DFT results

Task: estimate the r²SCAN+rVV10 result for the (121) IrZr4 surface (I4/m).
Answer: E_surf 1.9 J m-2